| Crystal | Symmetry | Functional | Result |
|---|---|---|---|
| tetragonal IrZnSr₂O₆ | I4/m, No. 87 | r2SCAN | largest site-resolved magnetic moment 1.14 μB; saturation magnetization 0.00 T; energy of the lowest non-ferromagnetic order relative to the ferromagnetic state -51 meV per magnetic atom |
| cubic TlSbO₃ | Fd3̄m, No. 227 | HSE06 | theoretical smallest direct gap 1.30 eV |